Calculated properties

* Ni<sub>4</sub>CuSe<sub>8</sub>(001) slab (space group No. 216), 9.9-Å-thick slab: r2SCAN+rVV10 WF 5.39 eV
* Sc<sub>2</sub>Co<sub>2</sub>Si(100) slab (space group No. 71), 3.8-Å-thick slab: HISS WF 3.63 eV
* ZrIn<sub>2</sub>Al(100) slab (space group No. 139), 10.3-Å-thick slab: WC WF 4.22 eV
* CaZnSn, film with its surfaces parallel to the (001) planes, about 8 Å thick, orientation given in the ordered crystal's axes, with cadmium in place of the outermost calcium: r²SCAN WF 3.95 eV
* Mo<sub>5</sub>Al<sub>3</sub>(001) slab (space group No. 140), 11.1-Å-thick slab: optB88-vdW WF 4.24 eV
* Fe<sub>3</sub>CoNi(11-20) slab (space group No. 160), 3.7-Å-thick slab: GGA-PBEsol (remark: not the ground state) WF 4.28 eV
* NbAu<sub>4</sub>(110) slab (space group No. 87), 9.0-Å-thick slab: HSE06 WF 5.11 eV
* Z-phase NbCrN(101) slab, 11.1-Å-thick slab: HISS WF 4.04 eV